[r²SCAN] Be₃ZnTe₄ (space group I4̄3m, no. 217): density = 5.21 g/cc, signed distance to the hull of all other phases (positive above) = 12 meV atom⁻¹, energy of cohesion = 3.22 eV atom⁻¹
[r²SCAN] Tc₂Mo₃Si₃ (space group P6₃/mcm, no. 193): density = 8.45 g/cc, signed distance to the hull of all other phases (positive above) = 72 meV atom⁻¹, energy of cohesion = 5.78 eV atom⁻¹, total density of states (TDOS) at EF = 0.82 per eV per atom
[r2SCAN+rVV10] Ca₂Sr₂Li₂Ge₂Te₄Se₃ (space group R3̄m, no. 166): density = 4.54 g/cc, signed distance to the hull of all other phases (positive above) = 73 meV atom⁻¹, energy of cohesion = 3.92 eV atom⁻¹, total density of states (TDOS) at EF = 0.08 per eV per atom
[r²SCAN] Ga₂ZnRh₃ (space group P4/mmm, no. 123): density = 10.59 g/cc, signed distance to the hull of all other phases (positive above) = 16 meV atom⁻¹, energy of cohesion = 4.60 eV atom⁻¹, total density of states (TDOS) at EF = 0.22 per eV per atom